crystal & symmetry & case & method & distance between Co and its nearest neighbor P in the +2 charge state [Å] & distance between Co and its nearest neighbor P in the +1 charge state [Å] & distance between Co and its nearest neighbor P in the 0 charge state [Å] \\
\hline
ordered In$_{0.5}$Al$_{0.5}$P & P$\bar{4}$m2, No. 115 & interstitial Co atom (Co$_{i}$) & r²SCAN & 2.35 & 2.31 & 2.26 \\